According to MACE-MPA-0 (machine-learned potential), YbPdAu<sub>4</sub> (F-43m, cubic) has a formation energy of -0.4 eV/atom.
At the mTASK level, K<sub>2</sub>FeGeTe<sub>4</sub> (I-42m, tetragonal) (uniaxially strained by +0.5% along [001]) shows a largest spin moment on one atom of 3.638 μB.